First-principles data

compound & case & method & remark & A$_{iso}$(¹¹⁵In) [MHz] & axial component of the ¹¹⁵In hyperfine tensor, (A∥ − a$_{iso}$)/2 [MHz] \\
\hline
cubic indium sesquioxide & Hf at the In position paired with interstitial F, charge +1, spin 1/2, on the In site with 6 O at a mean 2.19 Å, about C1 symmetry, nucleus: In with 6 O at 2.11 to 2.24 Å, 4.61 Å from the atom with the most spin & PBEsol on HSE06 geometries & a lower, rearranged state exists; the isotropic part lacks core polarization & -43.8 & 2.45 \\